Crystal; Space group; Functional; Hole eff. mass (directional harmonic avg.) [mₑ]
BiSr2I; R-3m, rhombohedral; TASK; 0.626